Calculated properties

CdHg4Se3Te2 [Imm2, orthorhombic] was studied in PBEsol, where its mean atomic volume equals 31.0 Å^3/atom.

Within PBEsol, KTl2InF4 [Pm] (remark: doubtful: the cell and its end members may not have kept one structure) is found to have a mixing enthalpy with respect to Pm KTl3F4 and Pm KIn3F4 of -4.148 meV/atom.